Calculated properties

The band of the antisymmetric Si-O stretch of OH bonded to Si (one mode per cell) at the reacting site before the step Si-O-H* + HfCl4 → Si-O-HfCl3* + HCl (earlier: SiCl4 binds at O-H and loses Cl as HCl, then H2O replaces the grafted group's Cl with OH, releasing HCl (three times)) on OH-terminated α-cristobalite SiO$_2$(101) with 4.9 single Si-OH groups per nm² (A$_{cell}$ = 1.6 nm²) was studied in rev-vdW-DF2, where its average length of the bonds undergoing the stretching vibration equals 1.637 Å.
Within r²SCAN+rVV10, the band of the Si-H stretch of SiH bonded to three Si (one mode per cell) at the reacting site before the step Cl* + H* → HCl(g) (at two top atoms that face each other across a trough (Ge-Cl and Ge-H)) on otherwise H-covered Si(110) (1.3 nm² cell) is found to have an average length of the bonds undergoing the stretching vibration of 1.489 Å and a Cartesian force constant of the bonded pair projected onto the bond axis of 16.3 eV/Å².
The band of the symmetric Pt-C stretch of CH3 bonded to Pt (one mode per cell) at the reacting site after the step Pt(MeCp)Me3 → Pt(MeCp)Me2* + Me* on clean Ir(111) surface (A$_{cell}$ = 1.0 nm²) was studied in r²SCAN+rVV10 (remark: other bonds also changed, which the equation doesn't show; the product may have lower forms), where its average length of the bonds undergoing the stretching vibration equals 2.087 Å and its Cartesian force constant of the bonded pair projected onto the bond axis equals 8.3 eV/Å².
Within DFT-PBEsol, the band of the symmetric C-H stretch of CH3 bonded to C (2 modes per cell) at the reacting site after the step ZnEt2 → ZnEt* + Et* on clean Ru(0001) surface (A$_{cell}$ = 1.0 nm²) (remark: the product may have lower forms) is found to have an average length of the bonds undergoing the stretching vibration of 1.106 Å.